DFT results

| formula | symmetry | case | functional | remark | result |
|---|---|---|---|---|---|
| ordered In0.25Ga0.75Se0.75S0.25 | Pm, no. 6 | two-dimensional structure, 1 layer | evGW0@r²SCAN | - | calculated band gap 3.8 eV |
| LaBa4O5 | I4, no. 79 | - | GGA-PBEsol | - | density of electronic states g(E) within roughly 0.2 eV on either side of the Fermi level 0.209 states/eV per atom; Hill shear modulus 38.69 GPa; Young's modulus (Voigt–Reuss–Hill average) 99.46 GPa; elastic tensor component C11 135.8 GPa; elastic tensor component C12 53.21 GPa; elastic tensor component C13 50.13 GPa |
| ZnRh3La2Si4 | P-4m2, no. 115 | - | DFT-LDA | - | density of electronic states g(E) within roughly 0.4 eV on either side of the Fermi level 0.633 states/eV per atom |
| ordered K0.5Na0.5RuO3 | C2/c, no. 15 | Sr atom occupying a K lattice site (SrK), 1 in 4 | GGA-PBEsol | not the ground state; doubtful: two programs disagree under PBEsol | cell spin magnetic moment 7 μ_B |
| Au3Pt4 | R-3m, no. 166 | - | r²SCAN | - | formation enthalpy 0.0 eV atom⁻¹ |
| Al2GaIn3Sb6 | P2, no. 3 | - | HSE | - | calculated widest band gap in the vicinity of the Fermi level 0.867 eV; calculated HOMO-LUMO gap 0.867 eV |
| V2TiC2(010) slab | Immm, no. 71 | 4.0 Å film | GGA-PBEsol | - | density of electronic states g(E) within roughly 0.2 eV on either side of the Fermi level 0.831 states/eV per atom |
| NiPt2(100) slab | I4/mmm, no. 139 | 6.8 Å film | N12 | doubtful: it includes the strain energy of another functional's geometry | surface formation energy 2.2 J/m^2 |